{"compound": "CuCdAlTe₃", "space_group": "Cc, No. 9", "method": "HSE06", "calculated least direct gap [eV]": 1.53, "calculated band gap with spin-orbit coupling [eV]": 1.36}
{"compound": "BaYZn3GaO7", "space_group": "P63mc", "method": "r2SCAN", "density [g/cm³]": 5.60, "energy above competing phases [meV/atom]": -15, "cohesive energy [eV/atom]": 4.97}